Simulation summary

compound	symmetry	case	method	remark	result
amorphous In-Ga-Zn-O (In:Ga:Zn = 1:1:4)	-	Zn atom (bonded to 4 O at 1.92 to 2.05 Å) (the higher in coupling of 2 such), defect-free, melt-quenched sample 5	HSE06 on r2SCAN geometries	such values missed their lab check; a learned potential made the glass	zinc-67 quadrupolar coupling C_Q 13.9 MHz
hydroxylated (-111) surface of monoclinic HfO2 with 2.3 terminal and 2.3 bridging OH groups per nm²	-	surface O atom (bonded to H and Hf, and to Si of the adsorbate; 0.3 Å above the adsorbate-free surface's top heavy atom) beside intact adsorbed SiMeCl3, coverage 0.76 × 10¹⁴ cm⁻²	PBEsol ΔSCF on r2SCAN+rVV10 geometries	its lab check passed, but had no case like this; at best metastable, as a reacted form is lower	BE(O 1s) relative to E_vac of the surface prior to adsorption (single-line experimental calibration) 538.12 eV; O 1s binding energy shift relative to the substrate peak 2.77 eV
Se-doped GaAlAs2 (P-4m2, 1.4×10²¹ cm⁻³, 6.25% of As sites substituted)	-	atomically ordered alloy, neutral dopants on a regular lattice, r2SCAN cell of the dopant-free crystal, SOC off	HSE06 on r2SCAN geometries	not checked against measurements	EV(doped) − EV(undoped) with the host cores aligned -0.120 eV; unfolded spectral weight of the valence band maximum 97 %; percentage contribution of selenium to the valence band maximum (VBM) 2.8 %; change in CBM energy due to doping, with the host atom cores as reference -0.117 eV; spectral weight retained by the conduction band edge 98 %; Se contribution to the conduction band minimum 2.9 %
GaSb (F-43m) with Sn on 3.12% of the Ga sites (5.5×10²⁰ cm⁻³)	-	periodic array of neutral dopants, at the undoped r2SCAN+rVV10 lattice, no spin-orbit coupling	TASK on r2SCAN geometries	not checked against measurements	relative band velocity at EF (doped/undoped, with the dopant-array band-folding correction) 0.96; spectral weight of the unfolded band at the Fermi surface 82 %; tin admixture in the band at the Fermi energy 6.8 %; contribution of the replaced host atom to the band at the Fermi surface before doping 1.5 %
reaction Al(CH3CH(CH2)CH3)2(iPr-amd)* → Al(CH3CH(CH2)CH3)(iPr-amd)* + CH3CH(CH2)CH3* on Al-terminated Ni2Al3(10-11)	-	iPr-amd: N,N'-diisopropylacetamidinate	rev-vdW-DF2	this method puts whole depositions too far uphill	energy of reaction with all species adsorbed separately -1.26 eV
amorphous In-Ga-Zn-O (In:Ga:Zn = 1:4:1)	-	Ga atom (with a share of the trapped electrons; neighbours O at 1.93, 1.97, 2.05 and 2.09 Å; nearest metal Ga at 2.54 Å; 1.73 Å from the defect) at an O vacancy (charge 0; the missing O was bonded to 2 Ga; nearest metals Ga at 1.7 Å, Ga at 1.7 Å, Zn at 2.7 Å, Ga at 2.9 Å and Zn at 3.1 Å)	r2SCAN ΔSCF	not checked against measurements; a learned potential made the glass	Ga 2p BE shift vs. mean Ga BE of the defect-free film -0.41 eV
V_Ga near the interface of HfO2 with the (0001) face of GaN	-	in GaN, 4.2 Å from interface 2 (GaN (000-1), N face, against HfO2), 4 N neighbours	TASK	one site in one model; the defect moves or rebonds away from this site; includes a wider rearrangement of the stack; not converged with the cell's size; the same calculation in HSE06 missed its lab check	effective electron correlation energy, U_eff, of the defect in charge state +3 1.57 eV
rutile titanium dioxide	-	Ga dopant on a Ti site, spin state with total moment 2 μB for defect charge +1 and 1 μB for defect charge 0	DD-r2SCAN + one-dimensional multiphonon theory with HSE06 coupling	depends on the cell's size; the host also self-traps holes; from an extrapolated curve; such values missed their lab check badly, and real capture can be far faster	direct multiphonon-emission cross section for valence-band hole capture at 300 K, q = 0 3.4e-16 cm²
Ta4N5	I4/m, No. 87	migration of the F interstitial, F kicks out N and takes its lattice site en route	r2SCAN	not checked against measurements; the barrier for three-dimensional diffusion is at rougher settings; one hop wasn't confirmed by a DFT saddle, so a barrier may be higher	migration energy for three-dimensional diffusion excluding zero-point energy 3.55 eV; activation barrier for 3D migration including zero-point vibrational energy 3.55 eV
missing O atom with S added, near the boundary of amorphous Al2O3 on amorphous InGaZnO4	-	5.1 Å from interface 1 on the amorphous Al2O3 side	r2SCAN	one site in one model; the glass itself may hold the carrier; the passivant doesn't stay bonded at the defect; the defect moves or rebonds away from this site; includes a wider rearrangement of the stack; an unsure charge correction; the same calculation in HSE06 missed its lab check	+6/+4 trap level above the valence band edge of amorphous InGaZnO4 0.38 eV
amorphous gallium-zinc oxide (1:2 Ga:Zn)	-	O atom (bonded to 1 Ga and 3 Zn; 3.56 Å from the defect) at an O vacancy with one H 4.0 Å away (charge -1; as H on metal; the missing O was bonded to 1 Ga and 2 Zn; the metals nearest to the vacant site are Zn at 1.4 Å, Zn at 1.7 Å, Ga at 2.1 Å, Ga at 3.1 Å and Zn at 3.2 Å)	r2SCAN	not checked against measurements; a learned potential made the glass; metals trap two of the electrons, and in HSE06 such forms are almost never as stable as charge +1; without the cell's charged background, about 0.2 eV higher per unit of positive charge; with the core hole its sign may differ	O 1s binding energy shift in the initial-state approximation, relative to the O mean in the pristine film 0.33 eV; O 1s BE shift (initial state only, same atom, defective minus pristine) 0.08 eV
low-cristobalite SiO2(101) carrying 4.9 single (Q³) SiOH groups per 100 Å²	-	reaction O-H* + O-SiH3* → (O)2SiH2* + H2 (later ligand exchange; following O-H* + SiH3(NiPr2) → O-SiH3* + HNiPr2; the grafted Si is bonded to one O of the surface), 1.63 nm² surface cell	HSE06-D3(BJ)//r2SCAN+rVV10 with a CCSD(T) cluster correction	r2SCAN+rVV10 missed its lab check on barriers	reaction barrier 1.89 eV; reverse barrier height measured from the adsorbed product state 2.62 eV